Computed values

[LDA] Ba2 O9 Pb1 Ti3 (space group P4/mmm), using the Ba2PbHf3O9 cell parameters: theoretical band gap = 1.41 eV
[PET-OMat-S (machine-learned potential)] Co2 Fe1 Mn1 Ni4 (space group Pmm2): bulk modulus = 175 GPa
[HSE06] Ge1 N4 Si2 (space group P21/m): theoretical smallest direct gap = 5.361 eV
[PBEsol] hcp Ru (space group P63/mmc), at 2 GPa (remark: without LO-TO splitting): top optical phonon = 271 cm⁻¹